DFT results

HSE06 gives La on Si's site near the interface of SiO2 on the polar faces of 4H-SiC (3.0 Å into the amorphous SiO2 from interface 2, the C face, (000-1), of 4H-SiC against SiO2, at a site bonded to 1 C + 3 O) (remark: one site in one model; includes a wider rearrangement of the stack; not converged with the cell's size; this method missed its lab check) a +1/-1 trap level above the valence band edge of 4H-SiC of 2.03 eV, an ε(+1/-1) relative to the conduction band minimum of 4H-SiC, measured downward of 1.11 eV, a +1/-1 trap level above the valence band edge of amorphous SiO2 of 4.26 eV and a CTL (+1/-1) depth below the a-SiO2 CBM of 3.21 eV.